Calculated properties

When Ru substituting for Si in K2NiF4-type Ca2SiO4 (I4/mmm) (1 in 5) is calculated with r²SCAN+rVV10, the net spin magnetisation per cell is 2 μ_B and the max. atomic spin moment ms is 1.172 μ_B.